Crystal & Symmetry & Case & Functional & Remark & ħΩ (charge +1, +1/0 configuration coordinate) [meV] & Franck–Condon energy E$_{FC}$ in final charge state 0, from the ground-state geometry of initial charge state +1 [eV] & Mean number of phonons emitted (Huang–Rhys factor) on relaxing in charge state 0 from the charge +1 geometry & ħΩ (charge 0, +1/0 configuration coordinate) [meV] & Emission FWHM at 0 K for electron capture in charge state +1 [eV] \\
\hline
InGaZnO$_{4}$ & P2/m & Li–Al defect pair (Li$_{Zn}$–Al$_{Zn}$), cation-ordered structure, total magnetic moment 1 μB for q = +1 and 0 μB for q = 0 & DD-r2SCAN & such values missed their lab check & 25 & 1.56 & 45 & 31 & 0.48 \\
monoclinic HfO$_{2}$ & - & Al–Al defect pair (Al$_{Hf}$–Al$_{Hf}$), M$_{tot}$ = 1 μ_B at q = +1, M$_{tot}$ = 0 μ_B at q = 0 & DD-r2SCAN & the same atoms are lower as another defect; such values missed their lab check & 29 & 1.56 & 48 & 29 & 0.58 \\